r2SCAN+rVV10 gives Cmcm TiSi2(010) on Pnma BiCuS2(100) (remark: this method failed a lab check: work of separation) a work of interfacial separation of 2.13 J/m^2.
r2SCAN+rVV10 predicts that Co(0001) on LiGaO2(100) (β-NaFeO2 structure) has an interlayer distance at the interface of 1.86 Å.
r2SCAN+rVV10 with HSE06 band edges gives tungsten(110)/aluminum fluoride (11−20) an n-type barrier height of 3.05 eV.
r2SCAN+rVV10 gives the 1L-WSi2N4/cobalt(10-10) interface a work of adhesion W_adh for rigid separation of 0.567 J/m^2, an equilibrium interlayer distance deq of 2.55 Å, a contact work function of 4.88 eV and a change in E_vac after adding the 2D layer of -1.47 eV.
r2SCAN+rVV10 predicts that SrCaSi(001) covered by gold(100), lattice match 4 has a shortest distance across the interface of 2.43 Å and an interface dipole barrier of 2.88 eV.
r2SCAN with HSE06 band edges predicts that the gold/CdZnTe2(110) contact (remark: this method failed a lab check: a barrier's change between two contacts on one III–V crystal; this method failed a lab check: a barrier's change between two nitrides or other such compounds on Si or Ge) has an n-type barrier height of 0.692 eV and a p-type barrier height of 0.785 eV.
r2SCAN+rVV10 with HSE06 band edges predicts that lanthanum dihydride (111)/In4Sn3O12(001) (remark: this method failed a lab check: a barrier's change between two metals on one substrate) has an n-type barrier height of -0.874 eV and a p-type barrier height of 3.65 eV.
r2SCAN+rVV10 with HSE06 band edges predicts that the zirconium disulfide/Mo0.25W0.75S2 vdW heterojunction (remark: this method failed a lab check: barrier for holes) has a valence band offset ΔEv (positive if lower in ZrS2) of 0.990 eV.
r2SCAN+rVV10 gives TaIr3(110) covered by AuZn(110) a work of interfacial separation of 3.95 J/m^2, a shortest distance across the interface of 2.51 Å and a junction contact potential of 0.334 eV.
r2SCAN+rVV10 predicts that manganese arsenide (10-11) covered by indium(101) has a work of interfacial separation of 1.29 J/m^2, a shortest distance across the interface of 2.83 Å and a junction contact potential of 0.525 eV.
r2SCAN+rVV10 predicts that tin diselenide (0001) covered by scandium monosilicide (111) has a shortest distance across the interface of 2.27 Å and an interface dipole barrier of -1.47 eV.
r2SCAN+rVV10 predicts that magnesium(0001) covered by PtIn2(111) has a work of interfacial separation of 1.46 J/m^2, a shortest distance across the interface of 2.76 Å and a junction contact potential of 0.342 eV.
r2SCAN+rVV10 with HSE06 band edges gives titanium aluminum carbide 312 (0001)/trigonal silica(10-10) (remark: this method failed a lab check: a barrier's change between two metals on one substrate) an n-type barrier height of 2.40 eV and a p-type barrier height of 5.46 eV.
r2SCAN+rVV10 predicts that RuAl(110) on ZrO2(001) (baddeleyite structure) has an interlayer distance at the interface of 1.53 Å.
HSE06 with spin–orbit coupling gives the interface of germanium with In0.3125Al0.6875P on Ge(110) a valence band offset ΔEv (positive if lower in In0.3125Al0.6875P) of 1.43 eV, a calculated energy gap of Ge of 0.716 eV and a calculated energy gap of In0.3125Al0.6875P of 2.17 eV.
r2SCAN+rVV10 with HSE06 band edges predicts that barium fluoride (110) on a silicon(110) substrate, lattice match 4 has a valence band offset ΔEv (positive if lower in Si) of -4.52 eV and a conduction band offset ΔEc (positive if lower in Si) of 3.20 eV.
r2SCAN+rVV10 predicts that aluminum(111) covered by Hf3Si2(100) has a work of interfacial separation of 3.03 J/m^2, a shortest distance across the interface of 2.42 Å and a junction contact potential of -0.667 eV.
r2SCAN+rVV10 gives dysprosium oxide (110) covered by ScPt(110) a shortest distance across the interface of 1.97 Å and an interface dipole barrier of 1.90 eV.
r2SCAN gives the (031) surface of BaMg5Tl2 (Immm) a surface energy γ of 0.70 J/m^2.
r2SCAN+rVV10 gives beryllium oxide (10-10) covered by titanium disilicide (001) [Cmcm] a shortest distance across the interface of 1.96 Å and an interface dipole barrier of 0.596 eV.
r2SCAN+rVV10 with HSE06 band edges predicts that the 1L-arsenene/1T-TaS2 interface (remark: this method failed a lab check: a barrier's change between two contacts, against spectra) has an n-type barrier height of 1.31 eV and a p-type barrier height of 0.795 eV.
r2SCAN predicts that the silver/cadmium selenide (10-10) contact has a γ_int of 0.387 J/m^2.
r2SCAN+rVV10 with HSE06 band edges gives MgB9N(0001) on a potassium hexafluorosilicate (111) substrate a valence band offset ΔEv (positive if lower in K2SiF6) of 5.96 eV and a conduction band offset ΔEc (positive if lower in K2SiF6) of -1.89 eV.
r2SCAN+rVV10 with HSE06 band edges predicts that HfRu(110)/ScPtSb(110) (remark: this method failed a lab check: a barrier's change between two metals on one substrate) has an n-type barrier height of 0.744 eV and a p-type barrier height of 0.0330 eV.
r2SCAN predicts that hexagonal Zr6CoBi2 (P-62m) has a smallest supercell area lattice-matched to diamond(001) within 2% of 203 Å² and an ε_misfit (best simple match on diamond(001)) of 10.0 %.
r2SCAN+rVV10 with HSE06 band edges gives barium stannate (110) on an InGaAs2(100) [zincblende (110)] substrate, lattice match 2 a valence band offset ΔEv (positive if lower in InGaAs2) of -3.17 eV and a conduction band offset ΔEc (positive if lower in InGaAs2) of -1.14 eV.
r2SCAN+rVV10 with HSE06 band edges gives Fm-3m NbN(100) on Fm-3m Rb2Te(111) (remark: this method failed a lab check: a barrier's change between two metals on one substrate) an n-type barrier height of 0.548 eV and a p-type barrier height of 1.97 eV.
r2SCAN+rVV10 predicts that zinc oxide (10-10) covered by tin dioxide (110) has a work of interfacial separation of 1.20 J/m^2, a shortest distance across the interface of 1.91 Å and an interface dipole barrier of 0.636 eV.
r2SCAN+rVV10 predicts that Pm-3m Ti3AlN(100) on P-4m2 AlInAs2(001) [zincblende (100)] has a shortest distance across the interface of 2.73 Å and an interface dipole barrier of -0.278 eV.
r2SCAN+rVV10 with HSE06 band edges predicts that P-4m2 InGaAs2(100) [zincblende (110)] on Fddd Ag2SeO4(011) has a valence band offset ΔEv (positive if lower in Ag2SeO4) of 1.74 eV and a conduction band offset ΔEc (positive if lower in Ag2SeO4) of 0.267 eV.
r2SCAN gives a beryllium electrode on a-ZrO2 (remark: a learned potential made the glass; this method failed a lab check: effective work function on HfO₂) an effective work function of 3.71 eV.
r2SCAN+rVV10 with HSE06 band edges gives tungsten disulfide (0001) on a silicon carbide (111)B [F-43m] substrate a valence band offset ΔEv (positive if lower in SiC) of 0.162 eV and a conduction band offset ΔEc (positive if lower in SiC) of -0.558 eV.